DFT results

PET-OMat-S (machine-learned potential) predicts that AgAl2AsSe2 (I-4m2) has a Voigt–Reuss–Hill shear modulus of 23.49 GPa, a Hill-averaged Young's modulus of 61.72 GPa, a C11 of 95.32 GPa, a C12 of 24.32 GPa, a C13 of 44.56 GPa and a C33 of 79.81 GPa.

PBEsol+DMFT gives ZrMnPt₂ (P4/mmm) (on the lattice of ZrMnRh2) a calculated E_g of 0.0 eV.